C3La2Ni5 (space group P4/mbm, no. 127), after r2SCAN structural relaxation / LAK + Boltzmann transport with a constant mean free path (remark: the same calculation in r2SCAN missed its lab check) / ordinary Hall coefficient R_0 at 295 K in a weak field parallel to a (negative for electron-like carriers) 31.4 ×10⁻¹⁰ m³/C / low-field ordinary Hall coefficient R_H at 295 K for B ∥ c 53.6 ×10⁻¹⁰ m³/C / orientationally averaged weak-field ordinary Hall coefficient at 295 K 38.8 ×10⁻¹⁰ m³/C
Ca2CdPt2 (space group Immm, no. 71), r2SCAN-optimized geometry with lattice parameters a < b < c / r2SCAN + Boltzmann transport with a constant relaxation time (remark: this method missed its lab check on Hall coefficients for a constant mean free path) / ordinary Hall coefficient R_0 at 295 K in a weak field parallel to a (negative for electron-like carriers) -0.785 ×10⁻¹⁰ m³/C / ordinary low-field Hall coefficient R_H for B ∥ b at 295 K (negative for electrons) -1.43 ×10⁻¹⁰ m³/C / low-field ordinary Hall coefficient R_H at 295 K for B ∥ c -0.872 ×10⁻¹⁰ m³/C / orientationally averaged weak-field ordinary Hall coefficient at 295 K -1.03 ×10⁻¹⁰ m³/C
In2LiRu (space group Fm-3m, no. 225), after r2SCAN structural relaxation / r2SCAN with spin–orbit coupling + Boltzmann transport with a constant relaxation time (remark: the same calculation in r2SCAN missed its lab check on Hall coefficients for a constant mean free path; the mean Hall coefficient's sign depends on the scattering that is assumed) / ordinary R_H (295 K, B → 0) 0.760 ×10⁻¹⁰ m³/C
A15 Mo3Pt (space group Pm-3n, no. 223), after r2SCAN structural relaxation / HSE06 + Boltzmann transport with a constant mean free path (remark: the same calculation in r2SCAN missed its lab check; the lattice has imaginary phonons at 295 K in one or more functionals) / ordinary R_H (295 K, B → 0) -0.169 ×10⁻¹⁰ m³/C
CuSiY (space group P6_3/mmc, no. 194), after r2SCAN structural relaxation / PBEsol + Boltzmann transport with a constant relaxation time (remark: the same calculation in r2SCAN missed its lab check on Hall coefficients for a constant mean free path; the mean Hall coefficient's sign depends on the scattering that is assumed) / ordinary Hall coefficient R_0 at 295 K in a weak field parallel to a (negative for electron-like carriers) 8.12 ×10⁻¹⁰ m³/C / low-field ordinary Hall coefficient R_H at 295 K for B ∥ c 12.4 ×10⁻¹⁰ m³/C / orientationally averaged weak-field ordinary Hall coefficient at 295 K 9.56 ×10⁻¹⁰ m³/C
1T'-tantalum(IV) telluride, r²SCAN geometry, b < c < a setting / LAK + Boltzmann transport with a constant relaxation time (remark: the same calculation in r2SCAN missed its lab check on Hall coefficients for a constant mean free path; without dispersion, so weakly bound layers or chains may lie too far apart; so anisotropic that a polycrystal's value can lie far from the mean) / orientationally averaged weak-field ordinary Hall coefficient at 295 K -2.70 ×10⁻¹⁰ m³/C
Zr2Cu (space group I4/mmm), r2SCAN structure / PBEsol + Boltzmann transport with a constant mean free path (remark: the same calculation in r2SCAN missed its lab check; the lattice has imaginary phonons at 295 K in one or more functionals; the mean Hall coefficient's sign depends on the scattering that is assumed) / ordinary Hall coefficient R_0 at 295 K in a weak field parallel to a (negative for electron-like carriers) -3.78 ×10⁻¹⁰ m³/C / low-field ordinary Hall coefficient R_H at 295 K for B ∥ c -3.08 ×10⁻¹⁰ m³/C / orientationally averaged weak-field ordinary Hall coefficient at 295 K -3.55 ×10⁻¹⁰ m³/C
Al3Ba3Ga2 (space group P6_3/mmc, no. 194), after r2SCAN structural relaxation / r2SCAN + Boltzmann transport with a constant mean free path (remark: this method missed its lab check; a component's sign depends on the scattering that is assumed) / ordinary Hall coefficient R_0 at 295 K in a weak field parallel to a (negative for electron-like carriers) 10.7 ×10⁻¹⁰ m³/C / low-field ordinary Hall coefficient R_H at 295 K for B ∥ c 4.70 ×10⁻¹⁰ m³/C / orientationally averaged weak-field ordinary Hall coefficient at 295 K 8.67 ×10⁻¹⁰ m³/C
C15 YIr2 (space group Fd-3m), r2SCAN structure / r2SCAN + Boltzmann transport with a constant relaxation time (remark: this method missed its lab check on Hall coefficients for a constant mean free path; the mean Hall coefficient's sign depends on the scattering that is assumed) / ordinary R_H (295 K, B → 0) -1.05 ×10⁻¹⁰ m³/C
CuSe (space group Cmcm), r2SCAN structure, axes a < b < c / PBEsol + Boltzmann transport with a constant relaxation time (remark: the same calculation in r2SCAN missed its lab check on Hall coefficients for a constant mean free path; a component's sign depends on the scattering that is assumed; so anisotropic that a polycrystal's value can lie far from the mean) / ordinary Hall coefficient R_0 at 295 K in a weak field parallel to a (negative for electron-like carriers) -0.908 ×10⁻¹⁰ m³/C / ordinary low-field Hall coefficient R_H for B ∥ b at 295 K (negative for electrons) 6.81 ×10⁻¹⁰ m³/C / low-field ordinary Hall coefficient R_H at 295 K for B ∥ c 7.97 ×10⁻¹⁰ m³/C / orientationally averaged weak-field ordinary Hall coefficient at 295 K 4.62 ×10⁻¹⁰ m³/C
CInTi2 MAX phase, after r2SCAN structural relaxation / LAK + Boltzmann transport with a constant mean free path (remark: the same calculation in r2SCAN missed its lab check; the mean Hall coefficient's sign depends on the scattering that is assumed; so anisotropic that a polycrystal's value can lie far from the mean) / ordinary Hall coefficient R_0 at 295 K in a weak field parallel to a (negative for electron-like carriers) -2.65 ×10⁻¹⁰ m³/C / low-field ordinary Hall coefficient R_H at 295 K for B ∥ c 2.97 ×10⁻¹⁰ m³/C / orientationally averaged weak-field ordinary Hall coefficient at 295 K -0.774 ×10⁻¹⁰ m³/C
GaIrLi2 (space group F-43m, no. 216) / RPBE + Boltzmann transport with electron-phonon scattering (remark: the same calculation in r2SCAN missed its lab check on Hall coefficients for a constant mean free path) / ordinary R_H (295 K, B → 0) 0.802 ×10⁻¹⁰ m³/C / lattice-scattering-limited Hall mobility at 295 K 11 cm²/(V s)
InPPd5 (space group P4/mmm, no. 123), after r2SCAN structural relaxation / r2SCAN with spin–orbit coupling + Boltzmann transport with a constant relaxation time (remark: the same calculation in r2SCAN missed its lab check on Hall coefficients for a constant mean free path; a component's sign depends on the scattering that is assumed) / ordinary Hall coefficient R_0 at 295 K in a weak field parallel to a (negative for electron-like carriers) 2.14 ×10⁻¹⁰ m³/C / low-field ordinary Hall coefficient R_H at 295 K for B ∥ c 3.18 ×10⁻¹⁰ m³/C / orientationally averaged weak-field ordinary Hall coefficient at 295 K 2.49 ×10⁻¹⁰ m³/C
Ga2LiPd (space group Fm-3m, no. 225) / PBEsol + Boltzmann transport with electron-phonon scattering (remark: the same calculation in r2SCAN missed its lab check on Hall coefficients for a constant mean free path) / ordinary R_H (295 K, B → 0) 1.04 ×10⁻¹⁰ m³/C / lattice-scattering-limited Hall mobility at 295 K 11 cm²/(V s)
CGaSc3 (space group Pm-3m, no. 221), after r2SCAN structural relaxation / LAK + Boltzmann transport with a constant relaxation time (remark: the same calculation in r2SCAN missed its lab check on Hall coefficients for a constant mean free path; its Fermi surface is small, so slight doping could change this greatly) / ordinary R_H (295 K, B → 0) -148 ×10⁻¹⁰ m³/C
LaNiSn (space group Pnma), r2SCAN structure, axes b < c < a / PBEsol + Boltzmann transport with a constant mean free path (remark: the same calculation in r2SCAN missed its lab check) / ordinary Hall coefficient R_0 at 295 K in a weak field parallel to a (negative for electron-like carriers) 4.40 ×10⁻¹⁰ m³/C / ordinary low-field Hall coefficient R_H for B ∥ b at 295 K (negative for electrons) 2.35 ×10⁻¹⁰ m³/C / low-field ordinary Hall coefficient R_H at 295 K for B ∥ c 1.45 ×10⁻¹⁰ m³/C / orientationally averaged weak-field ordinary Hall coefficient at 295 K 2.74 ×10⁻¹⁰ m³/C
γ-zirconium monohydride, after r2SCAN structural relaxation / r2SCAN with spin–orbit coupling + Boltzmann transport with a constant relaxation time (remark: the same calculation in r2SCAN missed its lab check on Hall coefficients for a constant mean free path; the mean Hall coefficient's sign depends on the scattering that is assumed; so anisotropic that a polycrystal's value can lie far from the mean) / ordinary Hall coefficient R_0 at 295 K in a weak field parallel to a (negative for electron-like carriers) -1.10 ×10⁻¹⁰ m³/C / low-field ordinary Hall coefficient R_H at 295 K for B ∥ c 0.352 ×10⁻¹⁰ m³/C / orientationally averaged weak-field ordinary Hall coefficient at 295 K -0.613 ×10⁻¹⁰ m³/C
yttrium tetraboride (YB4) (space group P4/mbm, no. 127), after r2SCAN structural relaxation / PBEsol + Boltzmann transport with a constant relaxation time (remark: the same calculation in r2SCAN missed its lab check on Hall coefficients for a constant mean free path; so anisotropic that a polycrystal's value can lie far from the mean) / ordinary Hall coefficient R_0 at 295 K in a weak field parallel to a (negative for electron-like carriers) -4.43 ×10⁻¹⁰ m³/C / low-field ordinary Hall coefficient R_H at 295 K for B ∥ c -20.5 ×10⁻¹⁰ m³/C / orientationally averaged weak-field ordinary Hall coefficient at 295 K -9.81 ×10⁻¹⁰ m³/C
TiP-type zirconium monophosphide, after r2SCAN structural relaxation / LAK + Boltzmann transport with a constant relaxation time (remark: the same calculation in r2SCAN missed its lab check on Hall coefficients for a constant mean free path) / ordinary Hall coefficient R_0 at 295 K in a weak field parallel to a (negative for electron-like carriers) -16.3 ×10⁻¹⁰ m³/C / low-field ordinary Hall coefficient R_H at 295 K for B ∥ c -4.73 ×10⁻¹⁰ m³/C / orientationally averaged weak-field ordinary Hall coefficient at 295 K -12.4 ×10⁻¹⁰ m³/C
N6Ta5 (space group P6_3/mcm, no. 193), after r2SCAN structural relaxation / PBEsol + Boltzmann transport with a constant mean free path (remark: the same calculation in r2SCAN missed its lab check; a component's sign depends on the scattering that is assumed) / ordinary Hall coefficient R_0 at 295 K in a weak field parallel to a (negative for electron-like carriers) -7.83 ×10⁻¹⁰ m³/C / low-field ordinary Hall coefficient R_H at 295 K for B ∥ c -0.178 ×10⁻¹⁰ m³/C / orientationally averaged weak-field ordinary Hall coefficient at 295 K -5.28 ×10⁻¹⁰ m³/C
BaPtAs2 (space group Cmcm), r2SCAN structure, axes c < a < b / r2SCAN with spin–orbit coupling + Boltzmann transport with a constant relaxation time (remark: the same calculation in r2SCAN missed its lab check on Hall coefficients for a constant mean free path; so anisotropic that a polycrystal's value can lie far from the mean) / ordinary Hall coefficient R_0 at 295 K in a weak field parallel to a (negative for electron-like carriers) -3.53 ×10⁻¹⁰ m³/C / ordinary low-field Hall coefficient R_H for B ∥ b at 295 K (negative for electrons) 0.968 ×10⁻¹⁰ m³/C / low-field ordinary Hall coefficient R_H at 295 K for B ∥ c 7.43 ×10⁻¹⁰ m³/C / orientationally averaged weak-field ordinary Hall coefficient at 295 K 1.62 ×10⁻¹⁰ m³/C
CaIn (space group Pm-3m, no. 221), after r2SCAN structural relaxation / LAK + Boltzmann transport with a constant mean free path (remark: the same calculation in r2SCAN missed its lab check; the lattice has imaginary phonons at 295 K in one or more functionals; the mean Hall coefficient's sign depends on the scattering that is assumed) / ordinary R_H (295 K, B → 0) 0.882 ×10⁻¹⁰ m³/C
sodium zinc antimonide (NaZnSb) (space group P4/nmm, no. 129), after r2SCAN structural relaxation / PBEsol + Boltzmann transport with a constant relaxation time (remark: the same calculation in r2SCAN missed its lab check on Hall coefficients for a constant mean free path; it has a gap, or nearly one, in some functional, so may be no metal; so anisotropic that a polycrystal's value can lie far from the mean) / ordinary Hall coefficient R_0 at 295 K in a weak field parallel to a (negative for electron-like carriers) 76.6 ×10⁻¹⁰ m³/C / low-field ordinary Hall coefficient R_H at 295 K for B ∥ c -41.8 ×10⁻¹⁰ m³/C / orientationally averaged weak-field ordinary Hall coefficient at 295 K 37.1 ×10⁻¹⁰ m³/C
bismuth iridate pyrochlore, after r2SCAN structural relaxation / LAK + Boltzmann transport with a constant relaxation time (remark: the same calculation in r2SCAN missed its lab check on Hall coefficients for a constant mean free path) / ordinary R_H (295 K, B → 0) 3.29 ×10⁻¹⁰ m³/C
Bi2Te3-type indium sesquitelluride, after r2SCAN structural relaxation / LAK + Boltzmann transport with a constant mean free path (remark: the same calculation in r2SCAN missed its lab check; without dispersion, so weakly bound layers or chains may lie too far apart; so anisotropic that a polycrystal's value can lie far from the mean) / ordinary Hall coefficient R_0 at 295 K in a weak field parallel to a (negative for electron-like carriers) -2.32 ×10⁻¹⁰ m³/C / low-field ordinary Hall coefficient R_H at 295 K for B ∥ c -25.3 ×10⁻¹⁰ m³/C / orientationally averaged weak-field ordinary Hall coefficient at 295 K -9.99 ×10⁻¹⁰ m³/C
Ni3Sb (space group Pmmn), r2SCAN structure, axes a < c < b / HSE06 + Boltzmann transport with a constant relaxation time (remark: the same calculation in r2SCAN missed its lab check on Hall coefficients for a constant mean free path) / ordinary Hall coefficient R_0 at 295 K in a weak field parallel to a (negative for electron-like carriers) 1.70 ×10⁻¹⁰ m³/C / ordinary low-field Hall coefficient R_H for B ∥ b at 295 K (negative for electrons) -0.304 ×10⁻¹⁰ m³/C / low-field ordinary Hall coefficient R_H at 295 K for B ∥ c 0.007 ×10⁻¹⁰ m³/C / orientationally averaged weak-field ordinary Hall coefficient at 295 K 0.468 ×10⁻¹⁰ m³/C
L12 Pd3Sn (space group Pm-3m, no. 221), after r2SCAN structural relaxation / LAK + Boltzmann transport with a constant mean free path (remark: the same calculation in r2SCAN missed its lab check) / ordinary R_H (295 K, B → 0) 30.8 ×10⁻¹⁰ m³/C
Ir3Y (space group R-3m, no. 166), after r2SCAN structural relaxation / r2SCAN + Boltzmann transport with a constant relaxation time (remark: this method missed its lab check on Hall coefficients for a constant mean free path) / ordinary Hall coefficient R_0 at 295 K in a weak field parallel to a (negative for electron-like carriers) 2.57 ×10⁻¹⁰ m³/C / low-field ordinary Hall coefficient R_H at 295 K for B ∥ c 2.79 ×10⁻¹⁰ m³/C / orientationally averaged weak-field ordinary Hall coefficient at 295 K 2.64 ×10⁻¹⁰ m³/C
GeLuPt (space group Pnma, no. 62), r2SCAN-relaxed structure, b < a < c / LAK + Boltzmann transport with a constant mean free path (remark: the same calculation in r2SCAN missed its lab check; so anisotropic that a polycrystal's value can lie far from the mean) / ordinary Hall coefficient R_0 at 295 K in a weak field parallel to a (negative for electron-like carriers) 3.28 ×10⁻¹⁰ m³/C / ordinary low-field Hall coefficient R_H for B ∥ b at 295 K (negative for electrons) 1.54 ×10⁻¹⁰ m³/C / low-field ordinary Hall coefficient R_H at 295 K for B ∥ c 2.25 ×10⁻¹⁰ m³/C / orientationally averaged weak-field ordinary Hall coefficient at 295 K 2.36 ×10⁻¹⁰ m³/C
Al2C3Ti5 MAX phase, after r2SCAN structural relaxation / PBEsol + Boltzmann transport with a constant mean free path (remark: the same calculation in r2SCAN missed its lab check; so anisotropic that a polycrystal's value can lie far from the mean) / ordinary Hall coefficient R_0 at 295 K in a weak field parallel to a (negative for electron-like carriers) -3.22 ×10⁻¹⁰ m³/C / low-field ordinary Hall coefficient R_H at 295 K for B ∥ c 3.55 ×10⁻¹⁰ m³/C / orientationally averaged weak-field ordinary Hall coefficient at 295 K -0.962 ×10⁻¹⁰ m³/C
HgK (space group P-1, no. 2), r2SCAN-optimized geometry with lattice parameters a < b < c / PBEsol + Boltzmann transport with a constant relaxation time (remark: the same calculation in r2SCAN missed its lab check on Hall coefficients for a constant mean free path; a component's sign depends on the scattering that is assumed; so anisotropic that a polycrystal's value can lie far from the mean) / orientationally averaged weak-field ordinary Hall coefficient at 295 K -9.85 ×10⁻¹⁰ m³/C
D022 Pd3Ta (space group I4/mmm, no. 139), after r2SCAN structural relaxation / r2SCAN + Boltzmann transport with a constant mean free path (remark: this method missed its lab check) / ordinary Hall coefficient R_0 at 295 K in a weak field parallel to a (negative for electron-like carriers) 2.19 ×10⁻¹⁰ m³/C / low-field ordinary Hall coefficient R_H at 295 K for B ∥ c 1.63 ×10⁻¹⁰ m³/C / orientationally averaged weak-field ordinary Hall coefficient at 295 K 2.00 ×10⁻¹⁰ m³/C